Relaxed structures from a DFT study of Mo substituting for Al at the (211) twin boundary in θ-CuAl2

They can include metastable forms and reference structures, such as a clean host or a free molecule. Learned potentials proposed many of the starting structures, and made any amorphous part.

A periodic cell (Al95Cu48Mo), relaxed in r2SCAN with the first 24 atoms held:
144
Lattice="6.8402 -4.8015 0 1.689 9.603 0 0 0 28.1067" pbc="T T T"
Cu 1.464 2.077 0.713
Cu 2.308 6.878 0.713
Al 4.456 -0.753 1.02
Al 5.3 4.048 1.02
Al 5.98 -3.622 1.318
Al 6.825 1.18 1.318
Al 1.536 -0.371 1.495
Al 2.381 4.43 1.495
Al 3.8 1.877 1.702
Al 4.644 6.678 1.702
Cu 6.787 -1.255 1.821
Cu 7.631 3.546 1.821
Cu 1.587 2.341 26.371
Cu 2.431 7.142 26.371
Al 5.429 0.671 26.752
Al 6.273 5.473 26.752
Al 0.71 0.084 27.033
Al 1.554 4.885 27.033
Al 2.979 -1.721 27.088
Al 3.823 3.08 27.088
Al 6.177 -1.979 27.387
Al 7.022 2.823 27.387
Cu 3.087 0.707 27.653
Cu 3.932 5.509 27.653
Cu 5.328 0.294 3.059
Cu 6.176 5.096 3.055
Al 1.462 2.057 3.266
Al 2.307 6.861 3.265
Al 5.318 -2.191 3.713
Al 3.009 -0.569 3.671
Al 6.16 2.614 3.703
Al 3.854 4.234 3.676
Al 7.642 -0.085 4.003
Al 8.486 4.717 4.01
Cu 3.815 1.761 4.237
Cu 4.657 6.56 4.234
Cu 2.307 3.223 5.398
Cu 3.153 8.024 5.399
Al 5.312 0.235 5.624
Al 6.158 5.029 5.613
Al 6.816 -2.424 5.927
Al 7.657 2.386 5.931
Al 2.32 0.756 6.051
Al 3.177 5.559 6.065
Al 3.821 -1.9 6.343
Al 4.667 2.913 6.35
Cu 7.662 -0.085 6.547
Cu 8.501 4.693 6.567
Cu 5.326 -3.437 7.732
Cu 6.181 1.401 7.738
Al 2.323 3.185 7.95
Al 3.164 7.955 7.959
Al 6.155 -1.091 8.322
Al 3.837 0.52 8.261
Al 4.668 5.324 8.29
Al 7.051 3.709 8.458
Al 0.854 1.033 8.662
Al 1.681 5.844 8.698
Cu 3.837 -1.962 8.891
Cu 4.668 2.856 8.903
Cu 2.35 -0.513 10.061
Cu 3.189 4.319 10.1
Al 5.356 -3.491 10.281
Al 6.163 1.337 10.28
Al 0.843 3.466 10.496
Al 3.205 1.832 10.706
Al 4.076 6.617 10.772
Al 1.688 8.325 10.774
Al 4.666 -0.783 11.02
Al 5.51 4.036 11.066
Cu 0.875 1.027 11.151
Cu 1.663 5.758 11.24
Cu 6.194 -2.282 12.27
Cu 6.937 2.5 12.353
Al 2.299 -0.667 12.604
Al 3.123 4.186 12.678
Al 6.979 -0.022 12.957
Al 4.675 1.714 13.048
Al 5.768 6.419 13.045
Al 1.564 1.976 13.313
Al 2.321 6.87 13.327
Mo 8.311 4.704 13.38
Cu 4.589 -0.727 13.593
Cu 5.456 4.058 13.61
Cu 6.193 -2.198 14.711
Cu 7.006 2.599 14.793
Al 4.021 5.536 15.041
Al 3.275 0.72 15.145
Al 1.681 3.552 15.415
Al 6.129 0.276 15.538
Al 6.914 5.106 15.514
Al 2.439 8.332 15.535
Al 3.867 -1.914 15.765
Cu 0.901 1.178 15.836
Al 4.729 2.914 15.79
Cu 1.703 5.953 15.925
Cu 2.358 -0.356 17.142
Cu 3.196 4.455 17.135
Al 6.209 -2.15 17.299
Al 7.057 2.681 17.345
Al 4.679 0.522 17.74
Al 2.35 2.125 17.75
Al 5.52 5.33 17.73
Al 3.222 6.918 17.789
Al 0.032 0.031 18.074
Al 0.869 4.785 18.087
Cu 3.883 -1.802 18.32
Cu 4.701 2.995 18.323
Cu 5.384 -3.264 19.477
Cu 6.232 1.541 19.459
Al 2.388 -0.263 19.684
Al 3.222 4.541 19.686
Al 0.886 2.401 19.991
Al 1.741 7.197 19.987
Al 5.373 -0.792 20.123
Al 6.222 4.013 20.112
Al 3.875 1.861 20.432
Al 4.726 6.661 20.434
Cu 0.044 0.073 20.627
Cu 0.879 4.874 20.632
Cu 2.383 3.409 21.802
Cu 3.234 8.214 21.799
Al 5.397 -3.167 22.025
Al 6.237 1.638 22.018
Al 3.892 -0.519 22.361
Al 1.559 1.086 22.412
Al 4.736 4.28 22.36
Al 2.404 5.887 22.414
Al 6.878 -1.033 22.763
Al 7.729 3.769 22.762
Cu 3.901 1.953 22.97
Cu 4.743 6.752 22.975
Cu 5.391 0.518 24.171
Cu 6.239 5.318 24.169
Al 2.408 3.489 24.325
Al 3.252 8.295 24.324
Al 6.894 -3.406 24.611
Al 7.731 1.401 24.609
Al 4.52 -1.808 24.818
Al 5.366 2.991 24.82
Al 3.062 0.789 25.095
Al 3.909 5.593 25.098
Cu 6.902 -0.917 25.31
Cu 7.747 3.882 25.312

A periodic cell (Al95Cu48Mo), relaxed in r2SCAN with the first 24 atoms held:
144
Lattice="6.8402 -4.8015 0 1.689 9.603 0 0 0 28.1067" pbc="T T T"
Cu 1.464 2.077 0.713
Cu 2.308 6.878 0.713
Al 4.456 -0.753 1.02
Al 5.3 4.048 1.02
Al 5.98 -3.622 1.318
Al 6.825 1.18 1.318
Al 1.536 -0.371 1.495
Al 2.381 4.43 1.495
Al 3.8 1.877 1.702
Al 4.644 6.678 1.702
Cu 6.787 -1.255 1.821
Cu 7.631 3.546 1.821
Cu 1.587 2.341 26.371
Cu 2.431 7.142 26.371
Al 5.429 0.671 26.752
Al 6.273 5.473 26.752
Al 0.71 0.084 27.033
Al 1.554 4.885 27.033
Al 2.979 -1.721 27.088
Al 3.823 3.08 27.088
Al 6.177 -1.979 27.387
Al 7.022 2.823 27.387
Cu 3.087 0.707 27.653
Cu 3.932 5.509 27.653
Cu 5.324 0.297 3.059
Cu 6.17 5.09 3.057
Al 1.456 2.057 3.264
Al 2.295 6.848 3.262
Al 5.309 -2.191 3.703
Al 3.003 -0.575 3.673
Al 6.155 2.609 3.717
Al 3.842 4.223 3.674
Al 7.632 -0.096 4.017
Al 8.482 4.714 3.997
Cu 4.643 6.551 4.227
Cu 3.799 1.754 4.253
Cu 2.293 3.214 5.415
Cu 3.133 8.011 5.389
Al 5.306 0.221 5.614
Al 6.13 5.008 5.605
Al 6.796 -2.437 5.929
Al 7.631 2.354 5.939
Al 2.308 0.743 6.072
Al 3.145 5.55 6.05
Al 3.809 -1.911 6.317
Al 4.642 2.891 6.374
Cu 8.484 4.683 6.544
Cu 7.637 -0.12 6.583
Cu 5.297 -3.445 7.696
Cu 6.141 1.346 7.761
Al 3.148 7.929 7.925
Al 2.292 3.153 7.983
Al 3.802 0.5 8.288
Al 6.959 3.682 8.335
Al 4.654 5.303 8.27
Al 6.154 -1.131 8.401
Al 0.799 0.986 8.651
Al 1.648 5.824 8.705
Cu 3.799 -1.975 8.848
Cu 4.621 2.822 8.917
Cu 2.324 -0.544 10.054
Cu 3.178 4.33 10.077
Al 5.281 -3.498 10.229
Al 6.148 1.315 10.309
Al 1.649 8.225 10.527
Al 0.896 3.414 10.628
Al 3.183 1.776 10.748
Al 4.047 6.621 10.747
Al 4.666 -0.847 10.99
Al 5.507 4.031 11.001
Cu 0.75 0.889 11.126
Cu 1.656 5.79 11.251
Cu 6.154 -2.335 12.274
Cu 6.991 2.538 12.336
Al 2.398 -0.493 12.632
Al 3.234 4.278 12.67
Al 5.588 6.622 13.031
Al 7.251 -0.174 13.128
Al 4.694 1.813 13.06
Mo 1.845 2.123 13.147
Al 8.207 4.89 13.25
Al 2.466 6.891 13.293
Cu 4.742 -0.66 13.584
Cu 5.61 4.199 13.588
Cu 6.26 -2.179 14.717
Cu 7.082 2.691 14.762
Al 3.222 0.79 15.04
Al 4.117 5.604 15.096
Al 1.8 3.503 15.336
Al 6.115 0.352 15.525
Al 2.532 8.307 15.523
Al 6.98 5.135 15.627
Al 3.923 -1.832 15.724
Cu 0.892 1.155 15.82
Al 4.802 3.003 15.781
Cu 1.717 5.961 15.854
Cu 2.398 -0.306 17.114
Cu 3.21 4.477 17.106
Al 6.242 -2.104 17.278
Al 7.109 2.711 17.333
Al 4.692 0.565 17.733
Al 2.376 2.159 17.764
Al 5.513 5.362 17.767
Al 3.226 6.947 17.803
Al 0.081 0.05 18.068
Al 0.895 4.833 18.05
Cu 3.91 -1.772 18.293
Cu 4.745 3.034 18.316
Cu 5.421 -3.23 19.452
Cu 6.253 1.57 19.456
Al 2.414 -0.238 19.669
Al 3.234 4.57 19.665
Al 0.916 2.427 19.985
Al 1.748 7.223 20.008
Al 5.394 -0.763 20.115
Al 6.245 4.041 20.129
Al 3.897 1.894 20.418
Al 4.745 6.684 20.411
Cu 0.067 0.1 20.624
Cu 0.897 4.897 20.621
Cu 2.406 3.437 21.791
Cu 3.259 8.236 21.793
Al 5.412 -3.154 22.012
Al 6.255 1.656 22.016
Al 3.911 -0.502 22.358
Al 1.576 1.111 22.408
Al 4.754 4.298 22.356
Al 2.423 5.908 22.408
Al 6.896 -1.013 22.755
Al 7.744 3.787 22.756
Cu 3.914 1.969 22.966
Cu 4.763 6.768 22.965
Cu 5.403 0.529 24.169
Cu 6.25 5.332 24.169
Al 2.42 3.499 24.324
Al 3.263 8.298 24.325
Al 6.899 -3.395 24.606
Al 7.747 1.404 24.6
Al 4.528 -1.797 24.821
Al 5.37 3.006 24.814
Al 3.074 0.802 25.09
Al 3.917 5.602 25.09
Cu 6.909 -0.913 25.308
Cu 7.753 3.887 25.31

A periodic cell (Al95Cu48Mo), relaxed in r2SCAN with the first 24 atoms held:
144
Lattice="6.8402 -4.8015 0 1.689 9.603 0 0 0 28.1067" pbc="T T T"
Cu 1.464 2.077 0.713
Cu 2.308 6.878 0.713
Al 4.456 -0.753 1.02
Al 5.3 4.048 1.02
Al 5.98 -3.622 1.318
Al 6.825 1.18 1.318
Al 1.536 -0.371 1.495
Al 2.381 4.43 1.495
Al 3.8 1.877 1.702
Al 4.644 6.678 1.702
Cu 6.787 -1.255 1.821
Cu 7.631 3.546 1.821
Cu 1.587 2.341 26.371
Cu 2.431 7.142 26.371
Al 5.429 0.671 26.752
Al 6.273 5.473 26.752
Al 0.71 0.084 27.033
Al 1.554 4.885 27.033
Al 2.979 -1.721 27.088
Al 3.823 3.08 27.088
Al 6.177 -1.979 27.387
Al 7.022 2.823 27.387
Cu 3.087 0.707 27.653
Cu 3.932 5.509 27.653
Cu 5.332 0.293 3.058
Cu 6.175 5.093 3.057
Al 1.463 2.055 3.267
Al 2.307 6.858 3.267
Al 5.321 -2.191 3.711
Al 3.011 -0.572 3.673
Al 6.165 2.611 3.713
Al 3.856 4.227 3.676
Al 7.646 -0.093 4.006
Al 8.488 4.714 4.01
Cu 3.816 1.755 4.241
Cu 4.662 6.558 4.241
Cu 2.311 3.21 5.41
Cu 3.157 8.023 5.399
Al 5.313 0.216 5.614
Al 6.16 5.027 5.62
Al 6.814 -2.433 5.929
Al 7.664 2.373 5.931
Al 2.337 0.745 6.074
Al 3.175 5.553 6.057
Al 4.672 2.899 6.348
Al 3.825 -1.902 6.358
Cu 7.665 -0.107 6.559
Cu 1.672 9.499 6.572
Cu 5.337 -3.437 7.743
Cu 6.171 1.362 7.723
Al 2.322 3.147 7.962
Al 3.185 7.965 7.96
Al 3.83 0.5 8.307
Al 4.678 5.313 8.271
Al 6.164 -1.109 8.364
Al 7.014 3.684 8.362
Al 0.854 1.007 8.713
Al 1.693 5.836 8.671
Cu 3.828 -1.972 8.911
Cu 4.677 2.837 8.895
Cu 2.355 -0.531 10.143
Cu 3.199 4.305 10.061
Al 5.362 -3.49 10.28
Al 6.167 1.312 10.271
Al 0.88 3.417 10.541
Al 1.683 8.218 10.57
Al 3.23 1.822 10.736
Al 4.073 6.608 10.758
Al 4.699 -0.829 11.011
Al 5.548 4.003 11.012
Cu 1.686 5.754 11.224
Cu 0.867 0.916 11.27
Cu 6.249 -2.315 12.334
Cu 6.954 2.429 12.348
Al 3.227 4.247 12.618
Al 2.444 -0.574 12.84
Al 7.885 4.734 12.973
Al 5.675 6.545 13.01
Al 7.29 -0.132 13.107
Al 4.659 1.775 13.122
Al 1.734 1.967 13.31
Al 2.458 6.869 13.258
Cu 4.806 -0.699 13.531
Cu 5.517 4.14 13.587
Cu 6.32 -2.085 14.78
Cu 7.206 2.822 14.764
Al 4.152 5.621 15.087
Mo 3.299 0.835 15.189
Al 2.775 8.475 15.284
Al 1.881 3.466 15.392
Al 6.067 0.434 15.458
Al 6.998 5.211 15.547
Al 3.926 -1.724 15.736
Al 4.751 2.972 15.729
Cu 1.745 5.99 15.786
Cu 0.83 1.212 16.016
Cu 3.215 4.549 17.127
Cu 2.284 -0.352 17.269
Al 7.066 2.728 17.297
Al 6.201 -2.098 17.352
Al 4.642 0.534 17.702
Al 5.527 5.373 17.735
Al 2.41 2.163 17.754
Al 3.179 6.965 17.787
Al 0.881 4.873 18.019
Al 6.821 -4.771 18.128
Cu 3.882 -1.79 18.333
Cu 4.726 3.054 18.303
Cu 6.204 1.563 19.43
Cu 5.37 -3.23 19.517
Al 2.367 -0.254 19.729
Al 3.211 4.585 19.659
Al 0.879 2.414 19.969
Al 1.701 7.227 20.005
Al 5.362 -0.757 20.116
Al 6.207 4.035 20.127
Al 3.868 1.898 20.395
Al 4.717 6.677 20.45
Cu 0.867 4.892 20.592
Cu 6.856 -4.707 20.664
Cu 2.376 3.429 21.771
Cu 3.219 8.23 21.81
Al 6.225 1.649 21.994
Al 5.38 -3.155 22.052
Al 3.88 -0.507 22.352
Al 1.55 1.11 22.412
Al 4.722 4.301 22.368
Al 2.383 5.902 22.4
Al 6.879 -1.01 22.752
Al 7.706 3.778 22.772
Cu 3.893 1.969 22.955
Cu 4.728 6.768 22.983
Cu 5.386 0.529 24.157
Cu 6.224 5.328 24.185
Al 2.397 3.492 24.311
Al 3.246 8.312 24.333
Al 6.884 -3.398 24.615
Al 7.73 1.406 24.603
Al 4.516 -1.796 24.82
Al 5.357 2.998 24.815
Al 3.069 0.803 25.094
Al 3.897 5.594 25.094
Cu 6.899 -0.911 25.307
Cu 7.744 3.885 25.312

A periodic cell (Al95Cu48Mo), relaxed in r2SCAN with the first 24 atoms held:
144
Lattice="6.8402 -4.8015 0 1.689 9.603 0 0 0 28.1067" pbc="T T T"
Cu 1.464 2.077 0.713
Cu 2.308 6.878 0.713
Al 4.456 -0.753 1.02
Al 5.3 4.048 1.02
Al 5.98 -3.622 1.318
Al 6.825 1.18 1.318
Al 1.536 -0.371 1.495
Al 2.381 4.43 1.495
Al 3.8 1.877 1.702
Al 4.644 6.678 1.702
Cu 6.787 -1.255 1.821
Cu 7.631 3.546 1.821
Cu 1.587 2.341 26.371
Cu 2.431 7.142 26.371
Al 5.429 0.671 26.752
Al 6.273 5.473 26.752
Al 0.71 0.084 27.033
Al 1.554 4.885 27.033
Al 2.979 -1.721 27.088
Al 3.823 3.08 27.088
Al 6.177 -1.979 27.387
Al 7.022 2.823 27.387
Cu 3.087 0.707 27.653
Cu 3.932 5.509 27.653
Cu 5.313 0.279 3.051
Cu 6.16 5.078 3.053
Al 1.437 2.024 3.252
Al 2.281 6.824 3.258
Al 5.293 -2.21 3.697
Al 2.987 -0.612 3.675
Al 6.138 2.592 3.7
Al 3.832 4.191 3.676
Al 7.62 -0.12 4.004
Al 8.463 4.685 4.008
Cu 3.78 1.716 4.238
Cu 4.627 6.52 4.231
Cu 2.26 3.156 5.392
Cu 3.108 7.968 5.391
Al 5.264 0.15 5.586
Al 6.111 4.97 5.597
Al 6.757 -2.504 5.926
Al 7.617 2.298 5.924
Al 3.113 5.497 6.039
Al 2.272 0.693 6.061
Al 3.766 -1.972 6.348
Al 4.619 2.852 6.333
Cu 7.599 -0.187 6.544
Cu 8.447 4.628 6.553
Cu 5.252 -3.525 7.732
Cu 6.088 1.278 7.686
Al 2.228 3.042 7.934
Al 3.084 7.855 7.934
Al 6.068 -1.187 8.347
Al 3.748 0.397 8.293
Al 6.927 3.598 8.34
Al 4.589 5.215 8.268
Al 0.736 0.902 8.713
Al 1.579 5.742 8.661
Cu 3.726 -2.075 8.888
Cu 4.584 2.738 8.857
Cu 3.065 4.194 10.015
Cu 2.219 -0.663 10.094
Al 6.069 1.213 10.237
Al 5.199 -3.601 10.281
Al 0.715 3.314 10.541
Al 1.553 8.098 10.56
Al 3.081 1.686 10.656
Al 3.932 6.49 10.766
Al 4.57 -0.902 11.01
Al 5.433 3.867 10.992
Cu 0.723 0.802 11.25
Cu 1.545 5.659 11.211
Cu 6.032 -2.417 12.329
Cu 6.852 2.309 12.401
Al 3.078 4.053 12.44
Al 2.242 -0.766 12.68
Al 4.502 1.717 12.942
Al 7.661 4.642 12.912
Al 5.497 6.51 13.044
Al 7.212 -0.313 13.101
Al 1.413 1.82 13.327
Al 2.288 6.576 13.421
Cu 4.639 -0.668 13.6
Cu 5.299 4.025 13.636
Cu 6.341 -1.987 14.802
Cu 7.155 2.826 14.807
Mo 2.517 3.513 14.872
Al 3.29 0.843 15.125
Al 4.204 5.627 15.214
Al 2.675 8.449 15.315
Al 6.351 0.402 15.575
Al 7.115 5.236 15.553
Al 4 -1.793 15.779
Cu 0.965 1.293 15.892
Al 4.88 2.95 15.904
Cu 1.852 6.079 15.927
Cu 2.451 -0.239 17.144
Cu 3.33 4.635 17.25
Al 6.324 -1.992 17.332
Al 7.213 2.798 17.365
Al 2.477 2.352 17.547
Al 4.771 0.646 17.763
Al 5.641 5.442 17.774
Al 3.316 7.079 17.802
Al 0.149 0.151 18.074
Al 1.007 4.939 18.083
Cu 3.981 -1.681 18.325
Cu 4.839 3.109 18.381
Cu 5.477 -3.148 19.483
Cu 6.339 1.643 19.5
Al 2.473 -0.162 19.691
Al 3.322 4.639 19.73
Al 1.02 2.499 19.895
Al 1.818 7.295 20.027
Al 5.469 -0.689 20.133
Al 6.321 4.116 20.167
Al 3.961 1.943 20.432
Al 4.804 6.773 20.434
Cu 0.137 0.187 20.625
Cu 0.961 4.955 20.646
Cu 2.443 3.476 21.799
Cu 3.294 8.298 21.816
Al 5.451 -3.1 22.037
Al 6.297 1.692 22.049
Al 3.952 -0.464 22.358
Al 1.609 1.167 22.424
Al 4.783 4.339 22.375
Al 2.46 5.961 22.431
Al 6.936 -0.966 22.769
Al 7.78 3.837 22.753
Cu 3.946 2.006 22.974
Cu 4.792 6.811 22.978
Cu 5.417 0.556 24.184
Cu 6.269 5.359 24.177
Al 2.434 3.52 24.337
Al 3.282 8.32 24.342
Al 6.908 -3.377 24.614
Al 7.754 1.419 24.606
Al 4.542 -1.772 24.829
Al 5.385 3.031 24.834
Al 3.086 0.828 25.089
Al 3.932 5.625 25.087
Cu 6.918 -0.899 25.316
Cu 7.763 3.9 25.31

A periodic cell (Al95Cu48Mo), relaxed in r2SCAN with the first 24 atoms held:
144
Lattice="6.8402 -4.8015 0 1.689 9.603 0 0 0 28.1067" pbc="T T T"
Cu 1.464 2.077 0.713
Cu 2.308 6.878 0.713
Al 4.456 -0.753 1.02
Al 5.3 4.048 1.02
Al 5.98 -3.622 1.318
Al 6.825 1.18 1.318
Al 1.536 -0.371 1.495
Al 2.381 4.43 1.495
Al 3.8 1.877 1.702
Al 4.644 6.678 1.702
Cu 6.787 -1.255 1.821
Cu 7.631 3.546 1.821
Cu 1.587 2.341 26.371
Cu 2.431 7.142 26.371
Al 5.429 0.671 26.752
Al 6.273 5.473 26.752
Al 0.71 0.084 27.033
Al 1.554 4.885 27.033
Al 2.979 -1.721 27.088
Al 3.823 3.08 27.088
Al 6.177 -1.979 27.387
Al 7.022 2.823 27.387
Cu 3.087 0.707 27.653
Cu 3.932 5.509 27.653
Cu 5.331 0.284 3.061
Cu 6.171 5.085 3.061
Al 1.459 2.042 3.268
Al 2.304 6.844 3.266
Al 5.315 -2.201 3.711
Al 3.005 -0.591 3.674
Al 6.162 2.599 3.711
Al 3.849 4.211 3.678
Al 7.644 -0.103 4.018
Al 8.483 4.694 4.014
Cu 3.812 1.737 4.244
Cu 4.655 6.539 4.247
Cu 2.305 3.189 5.411
Cu 3.15 7.991 5.412
Al 5.308 0.196 5.619
Al 6.151 4.996 5.622
Al 6.806 -2.462 5.935
Al 7.65 2.337 5.931
Al 2.324 0.723 6.066
Al 3.168 5.522 6.068
Al 3.821 -1.929 6.361
Al 4.667 2.871 6.359
Cu 7.657 -0.141 6.579
Cu 8.497 4.663 6.565
Cu 5.321 -3.474 7.75
Cu 6.164 1.325 7.744
Al 2.32 3.108 7.965
Al 3.15 7.908 7.965
Al 3.818 0.464 8.295
Al 4.66 5.263 8.298
Al 6.159 -1.148 8.382
Al 6.995 3.65 8.36
Al 0.835 0.973 8.699
Al 1.675 5.772 8.717
Cu 3.814 -2.011 8.91
Cu 4.662 2.79 8.913
Cu 2.327 -0.56 10.09
Cu 3.179 4.235 10.119
Al 5.327 -3.553 10.278
Al 6.16 1.263 10.295
Al 0.84 3.372 10.582
Al 1.682 8.163 10.552
Al 4.027 6.569 10.745
Al 3.204 1.759 10.77
Al 4.656 -0.855 11.027
Al 5.505 3.941 11.04
Cu 0.847 0.879 11.267
Cu 1.659 5.673 11.268
Cu 6.165 -2.384 12.31
Cu 7.011 2.414 12.347
Al 2.333 -0.678 12.666
Al 3.15 4.092 12.696
Al 4.778 1.673 13.028
Al 7.873 4.706 12.963
Al 5.6 6.504 12.997
Al 7.098 -0.162 13.093
Al 2.463 6.767 13.307
Al 1.6 1.954 13.385
Cu 4.645 -0.767 13.547
Cu 5.486 4.08 13.574
Cu 6.269 -2.147 14.737
Cu 7.25 2.893 14.744
Al 3.351 0.709 15.098
Al 4.181 5.552 15.064
Al 2.738 8.487 15.31
Al 1.586 3.758 15.423
Mo 6.12 0.553 15.48
Al 7.123 5.23 15.562
Al 4.002 -1.825 15.763
Al 4.832 2.967 15.754
Cu 1.901 6.167 15.842
Cu 1.046 1.31 15.893
Cu 3.28 4.525 17.084
Cu 2.401 -0.259 17.164
Al 6.286 -1.96 17.254
Al 7.097 2.747 17.279
Al 4.74 0.6 17.692
Al 5.579 5.393 17.724
Al 2.432 2.242 17.776
Al 3.27 7.02 17.764
Al 0.086 0.106 18.048
Al 0.929 4.991 17.967
Cu 3.906 -1.729 18.307
Cu 4.755 3.092 18.322
Cu 5.435 -3.173 19.418
Cu 6.24 1.628 19.479
Al 2.418 -0.185 19.685
Al 3.24 4.624 19.65
Al 0.916 2.467 19.977
Al 1.738 7.273 19.975
Al 5.382 -0.71 20.112
Al 6.237 4.1 20.121
Al 3.891 1.934 20.407
Al 4.746 6.737 20.402
Cu 0.053 0.137 20.602
Cu 0.896 4.941 20.572
Cu 2.397 3.479 21.776
Cu 3.236 8.271 21.789
Al 5.406 -3.112 22.005
Al 6.256 1.692 22.024
Al 3.898 -0.477 22.347
Al 1.568 1.144 22.395
Al 4.742 4.325 22.357
Al 2.399 5.946 22.392
Al 6.895 -0.981 22.741
Al 7.734 3.828 22.754
Cu 3.902 1.995 22.961
Cu 4.746 6.796 22.951
Cu 5.397 0.545 24.159
Cu 6.237 5.354 24.165
Al 2.399 3.515 24.317
Al 3.252 8.319 24.326
Al 6.892 -3.385 24.598
Al 7.735 1.416 24.604
Al 4.52 -1.779 24.813
Al 5.367 3.019 24.812
Al 3.07 0.814 25.088
Al 3.91 5.617 25.081
Cu 6.901 -0.906 25.309
Cu 7.744 3.899 25.309

A periodic cell (Al95Cu48Mo), relaxed in r2SCAN with the first 24 atoms held:
144
Lattice="6.8402 -4.8015 0 1.689 9.603 0 0 0 28.1067" pbc="T T T"
Cu 1.464 2.077 0.713
Cu 2.308 6.878 0.713
Al 4.456 -0.753 1.02
Al 5.3 4.048 1.02
Al 5.98 -3.622 1.318
Al 6.825 1.18 1.318
Al 1.536 -0.371 1.495
Al 2.381 4.43 1.495
Al 3.8 1.877 1.702
Al 4.644 6.678 1.702
Cu 6.787 -1.255 1.821
Cu 7.631 3.546 1.821
Cu 1.587 2.341 26.371
Cu 2.431 7.142 26.371
Al 5.429 0.671 26.752
Al 6.273 5.473 26.752
Al 0.71 0.084 27.033
Al 1.554 4.885 27.033
Al 2.979 -1.721 27.088
Al 3.823 3.08 27.088
Al 6.177 -1.979 27.387
Al 7.022 2.823 27.387
Cu 3.087 0.707 27.653
Cu 3.932 5.509 27.653
Cu 5.322 0.283 3.057
Cu 6.166 5.081 3.057
Al 1.455 2.036 3.261
Al 2.297 6.839 3.264
Al 5.31 -2.204 3.712
Al 2.997 -0.596 3.68
Al 6.148 2.596 3.701
Al 3.84 4.199 3.671
Al 7.634 -0.115 4.013
Al 8.476 4.692 4.009
Cu 4.642 6.532 4.237
Cu 3.8 1.724 4.258
Cu 2.287 3.168 5.407
Cu 3.14 7.99 5.409
Al 5.298 0.178 5.611
Al 6.125 4.98 5.609
Al 6.798 -2.483 5.932
Al 7.635 2.311 5.918
Al 3.145 5.509 6.046
Al 2.343 0.709 6.144
Al 3.814 -1.929 6.336
Al 4.642 2.848 6.377
Cu 7.641 -0.162 6.564
Cu 8.477 4.642 6.551
Cu 5.297 -3.493 7.715
Cu 6.138 1.288 7.729
Al 3.125 7.88 7.944
Al 2.304 3.09 7.968
Al 6.945 3.629 8.315
Al 4.64 5.237 8.263
Al 6.161 -1.189 8.385
Al 3.776 0.517 8.503
Al 0.795 0.943 8.689
Al 1.638 5.741 8.702
Cu 3.778 -2.038 8.854
Cu 4.632 2.785 8.91
Cu 2.246 -0.628 10.075
Cu 3.171 4.234 10.095
Al 5.267 -3.57 10.246
Al 6.107 1.235 10.257
Al 1.62 8.122 10.508
Al 1.02 3.206 10.587
Al 4 6.535 10.736
Al 4.592 -0.911 10.945
Al 5.437 3.904 11.037
Cu 0.754 0.82 11.216
Cu 1.615 5.655 11.24
Mo 3.52 1.574 11.266
Cu 6.112 -2.342 12.264
Cu 6.992 2.44 12.301
Al 2.255 -0.671 12.624
Al 3.133 4.049 12.667
Al 7.095 -0.155 13.014
Al 7.86 4.708 12.971
Al 5.567 6.633 13.055
Al 1.539 1.964 13.271
Al 2.383 6.746 13.317
Al 4.925 1.868 13.393
Cu 4.595 -0.57 13.498
Cu 5.502 4.256 13.618
Cu 6.249 -1.976 14.706
Cu 7.086 2.796 14.737
Al 3.281 0.85 15.144
Al 4.103 5.655 15.094
Al 1.774 3.694 15.313
Al 2.595 8.49 15.324
Al 6.214 0.434 15.543
Al 7.044 5.273 15.537
Al 3.928 -1.766 15.724
Cu 0.944 1.325 15.811
Al 4.768 3.059 15.802
Cu 1.776 6.141 15.878
Cu 2.385 -0.225 17.123
Cu 3.224 4.597 17.121
Al 6.271 -1.984 17.277
Al 7.108 2.814 17.313
Al 4.732 0.629 17.722
Al 2.377 2.276 17.74
Al 5.563 5.441 17.722
Al 3.238 7.071 17.769
Al 0.078 0.156 18.039
Al 0.918 4.948 18.069
Cu 3.915 -1.695 18.286
Cu 4.748 3.11 18.294
Cu 5.434 -3.149 19.446
Cu 6.266 1.651 19.458
Al 2.413 -0.167 19.668
Al 3.256 4.647 19.673
Al 0.923 2.497 19.984
Al 1.761 7.293 19.997
Al 5.418 -0.691 20.103
Al 6.253 4.121 20.104
Al 3.914 1.955 20.409
Al 4.764 6.757 20.404
Cu 0.072 0.163 20.614
Cu 0.916 4.968 20.628
Cu 2.421 3.488 21.789
Cu 3.265 8.293 21.788
Al 5.421 -3.104 22.014
Al 6.267 1.705 22.021
Al 3.925 -0.465 22.345
Al 4.77 4.335 22.349
Al 1.587 1.163 22.402
Al 2.431 5.965 22.407
Al 6.91 -0.97 22.752
Al 7.753 3.833 22.752
Cu 3.925 2.006 22.964
Cu 4.768 6.806 22.955
Cu 5.409 0.556 24.167
Cu 6.253 5.36 24.169
Al 2.418 3.516 24.328
Al 3.26 8.314 24.326
Al 6.9 -3.38 24.605
Al 7.75 1.42 24.604
Al 4.529 -1.773 24.815
Al 5.378 3.029 24.819
Al 3.076 0.817 25.084
Al 3.92 5.622 25.083
Cu 6.909 -0.901 25.31
Cu 7.754 3.9 25.31
